Simulation summary

trigonal Co₆MnSc₄Si (space group P-3m1, #164) by r2SCAN+rVV10 => elastic shear modulus 34 GPa, Young's modulus of elasticity 94 GPa
monoclinic CuF₇SrZn (space group P2₁/m, #11) by r2SCAN => total magnetic moment per atom 0.00 Bohr magnetons per atom
(211) cubic CdPbPd₂ surface (space group Fm-3m, #225) by r2SCAN+rVV10 => surface energy γ 1.13 J m⁻²
orthorhombic Cr₂MoO₆ (space group Pbcn, #60) by r2SCAN+U (remark: the magnetic order is undecided) => max. atomic moment 2.29 μ_B, volume magnetization μ_0M 0.00 T, ferromagnetic stabilization energy relative to the lowest competing magnetic order -2 meV per magnetic atom
TiRuTeO7 (space group P-1) by r2SCAN+rVV10 => mean atomic volume 10.8 Å^3/atom
triclinic O₅SrTeTi (space group P-1, #2) by r2SCAN => formation energy from the elements -2.56 eV atom⁻¹
Li5Fe3Zr2Ti2O15 (space group C2/c) by r2SCAN => mean atomic volume 10.5 Å^3/atom
orthorhombic Ge₂W (space group Pnma, #62) by r2SCAN => total magnetic moment per atom 0.00 Bohr magnetons per atom